{"compound": "tetragonal Zr2NbBi", "space_group": "P4/mmm, No. 123", "method": "MACE-MPA-0 (machine-learned potential)", "minimum optical phonon frequency ω_min at the Γ point (imaginary modes negative) [cm^-1]": 91.97}
{"compound": "monoclinic MgAg8In2", "space_group": "C2/m, No. 12", "method": "PET-OMat-S (machine-learned potential)", "minimum optical phonon frequency ω_min at the Γ point (imaginary modes negative) [cm^-1]": 56.12}
{"compound": "Rh3Sn4", "space_group": "C2/m", "method": "SevenNet-l3i5 (machine-learned potential)", "minimum optical phonon frequency ω_min at the Γ point (imaginary modes negative) [cm^-1]": 57.88}
{"compound": "RbIn4I5", "space_group": "I4/m", "method": "DFT-PBEsol", "minimum optical phonon frequency ω_min at the Γ point (imaginary modes negative) [cm^-1]": 18.66}